According to r²SCAN+rVV10, Rb2TlTaSe4 [I-42m] has a principal EFG component Vzz at the Ta site of -10.3 ×10²¹ V/m², an EFG asymmetry parameter η at the Ta site of 0.00, a Ta quadrupolar coupling magnitude of 790 MHz, a highest Ta NQR frequency of 169 MHz, a principal EFG component Vzz at the Se site of 6.08 ×10²¹ V/m² and an EFG asymmetry parameter η at the Se site of 0.07.
According to r2SCAN, monoclinic Zr4GaGe3 [Pm, #6] has a principal EFG component Vzz at the Ga site of -4.37 ×10²¹ V/m², an EFG asymmetry parameter η at the Ga site of 0.29, a Ga quadrupolar coupling magnitude of 18.1 MHz and a highest Ga NQR frequency of 9.15 MHz.
According to r²SCAN+rVV10, tetragonal Cu2NiGeTe4 [I-42m, #121] has a principal EFG component Vzz at the Cu site of -0.95 ×10²¹ V/m², an EFG asymmetry parameter η at the Cu site of 0.00, a Cu quadrupolar coupling magnitude of 5.05 MHz, a highest Cu NQR frequency of 2.53 MHz, a principal EFG component Vzz at the Ni site of -0.48 ×10²¹ V/m² and an EFG asymmetry parameter η at the Ni site of 0.00.
According to r2SCAN, tetragonal Cu4AgAu5 [P4/mmm, #123] has a principal EFG component Vzz at the Ag site of -2.16 ×10²¹ V/m² and an EFG asymmetry parameter η at the Ag site of 0.00.
At the r²SCAN+rVV10 level, monoclinic Na2Al2Te3S [C2, #5] shows a principal EFG component Vzz at the Na site of 0.89 ×10²¹ V/m², an EFG asymmetry parameter η at the Na site of 0.60, a Na quadrupolar coupling magnitude of 2.24 MHz, a highest Na NQR frequency of 1.18 MHz, a principal EFG component Vzz at the Al site of 1.32 ×10²¹ V/m² and an EFG asymmetry parameter η at the Al site of 0.61.
According to r2SCAN, tetragonal Ca2Rh4GaGe3 [P-4m2, #115] has a principal EFG component Vzz at the Ca site of 0.71 ×10²¹ V/m², an EFG asymmetry parameter η at the Ca site of 0.20, a Ca quadrupolar coupling magnitude of 0.700 MHz, a highest Ca NQR frequency of 0.149 MHz, a principal EFG component Vzz at the Ga site of -2.30 ×10²¹ V/m² and an EFG asymmetry parameter η at the Ga site of 0.00.
At the r2SCAN level, BaSn3O4 [P-62c] shows a principal EFG component Vzz at the Ba site of -3.77 ×10²¹ V/m², an EFG asymmetry parameter η at the Ba site of 0.00, a Ba quadrupolar coupling magnitude of 21.5 MHz, a highest Ba NQR frequency of 10.8 MHz, a principal EFG component Vzz at the Sn site of -27.0 ×10²¹ V/m² and an EFG asymmetry parameter η at the Sn site of 0.47.
At the r²SCAN+rVV10 level, monoclinic La6SiSe2S3 [C2/m, #12] shows a principal EFG component Vzz at the Si site of 0.28 ×10²¹ V/m², an EFG asymmetry parameter η at the Si site of 0.27, a principal EFG component Vzz at the Se site of -1.26 ×10²¹ V/m² and an EFG asymmetry parameter η at the Se site of 0.62.
According to r2SCAN, orthorhombic Sr3Ag2O5 [Immm, #71] has a principal EFG component Vzz at the Ag site of 14.5 ×10²¹ V/m² and an EFG asymmetry parameter η at the Ag site of 0.07.
According to r²SCAN+rVV10, tetragonal K2AgBr4 [P4/mmm, #123] has a principal EFG component Vzz at the Br site of 31.3 ×10²¹ V/m², an EFG asymmetry parameter η at the Br site of 0.10, a Br quadrupolar coupling magnitude of 234 MHz and a highest Br NQR frequency of 117 MHz.
At the r2SCAN level, HfZr6Zn5 [Immm] shows a principal EFG component Vzz at the Hf site of 3.32 ×10²¹ V/m², an EFG asymmetry parameter η at the Hf site of 0.92, a Hf quadrupolar coupling magnitude of 271 MHz and a highest Hf NQR frequency of 52.8 MHz.
According to r2SCAN, orthorhombic Eu(BF4)Cl [Pmn21, #31] has a principal EFG component Vzz at the Eu site of -4.51 ×10²¹ V/m², an EFG asymmetry parameter η at the Eu site of 0.19, a Eu quadrupolar coupling magnitude of 98.5 MHz, a highest Eu NQR frequency of 29.3 MHz, a principal EFG component Vzz at the B site of -0.24 ×10²¹ V/m² and an EFG asymmetry parameter η at the B site of 0.74.
According to r2SCAN, tetragonal NiPd2 [I4/mmm, #139] has a principal EFG component Vzz at the Ni site of 4.66 ×10²¹ V/m², an EFG asymmetry parameter η at the Ni site of 0.00, a Ni quadrupolar coupling magnitude of 18.3 MHz, a highest Ni NQR frequency of 9.13 MHz, a principal EFG component Vzz at the Pd site of 0.50 ×10²¹ V/m² and an EFG asymmetry parameter η at the Pd site of 0.00.
At the r2SCAN level, orthorhombic Ru4ZnP2 [Pnma, #62] shows a principal EFG component Vzz at the Zn site of -7.59 ×10²¹ V/m², an EFG asymmetry parameter η at the Zn site of 0.85, a Zn quadrupolar coupling magnitude of 22.4 MHz and a highest Zn NQR frequency of 6.06 MHz.
According to r2SCAN, tetragonal Zn2OS [I-42d, #122] has a principal EFG component Vzz at the Zn site of -2.71 ×10²¹ V/m², an EFG asymmetry parameter η at the Zn site of 0.41, a Zn quadrupolar coupling magnitude of 8.00 MHz, a highest Zn NQR frequency of 2.33 MHz, a principal EFG component Vzz at the O site of 2.16 ×10²¹ V/m² and an EFG asymmetry parameter η at the O site of 0.00.
According to r2SCAN, orthorhombic YSc3Al4 [Pmma, #51] has a principal EFG component Vzz at the Y site of 2.98 ×10²¹ V/m² and an EFG asymmetry parameter η at the Y site of 0.31.